Calculated properties

Compound & Method & Remark & Mean Born effective charge (BEC) on germanium atoms [e] & Mean Born effective charge (BEC) on selenium atoms [e] & Mean Born effective charge (BEC) on tellurium atoms [e] \\
\hline
glassy GeTeSe (atomic ratio Ge:Te:Se = 25:20:55) & r²SCAN+rVV10 & a learned potential made the glass & 2.42 & -1.19 & 0.28 \\